Computed values

With optB88-vdW//r²SCAN+rVV10, we obtain for the reaction OH* + APTES → C9H22NO3Si* + H2O (APTES = (3-aminopropyl)triethoxysilane) on amorphous SiO<sub>2</sub> with a methylated surface, used as a model of SiOCH, having 2.8 Si-CH<sub>3</sub> and 1.4 OH per square nanometer (lateral cell area: 1.45 nm²) (remark: r2SCAN+rVV10 missed its lab check on barriers; one patch of a glass that a learned potential made; the slab may have a lower form) an activation barrier (from the adsorbed state) of 1.68 eV and a transition-state energy (relative to the separated reactants) of 0.02 eV.